* Ca4PSbO (I4mm): mBEEF directionally averaged hole effective mass (harmonic mean) 0.409 m_e
* Sr2Cu2InSi (P4mm): r2SCAN meta-GGA bulk resistivity at room temperature 29.7 μΩ·cm
* Mo4W3Al (Pmmm): DFT (PBEsol) bulk resistivity at room temperature 25.1 μΩ·cm
* YZrIr2Al (I-4m2), -1.2% uniaxial strain along [001]: DFT (PBEsol) (remark: without LO-TO splitting) highest Γ-point phonon frequency 336 cm⁻¹
* Ti2Ta2Ru (I4/mmm): r2SCAN meta-GGA E_form -0.28 eV per atom
* Mg2CdN2 (I4/mmm), at the lattice parameters of Mg2ZnN2: HSE06 hybrid DFT (remark: doubtful) computed lowest direct band-gap energy E_dir 0.693 eV
* MgYAgCu (F-43m): r2SCAN meta-GGA electronic mean free path ℓ at room temperature 4.205 nm
* Zr3PtPd2Al3 (P-62m): LAK (remark: doubtful: it includes the strain energy of another functional's geometry) E_form -0.84 eV per atom
* Nb6C2ON3 (Cm), (001) biaxial strain, ε = -2.4%: r2SCAN meta-GGA DOS near E_F (about ±0.4 eV) 0.147 states/eV per atom, energy difference ΔE with respect to the unstrained lattice 24.37 meV per atom, mean in-plane normal stress in the tension-positive convention -14.38 GPa
* Ru2RhNi (P2/m): r2SCAN meta-GGA (remark: doubtful: the average over energy may be far from the value at the Fermi level itself, and can even change the other way) DOS near E_F (about ±0.2 eV) 1.279 states/eV per atom
* AuSi (Pnma): HSE06 hybrid DFT computed bandgap energy 0.00 eV
* ZnSnAs2 (R3m): DFT-LDA E_form -0.12 eV per atom; vs expt.: ZnSnAs2 (I-42d): formation enthalpy = -58.6 kJ/mol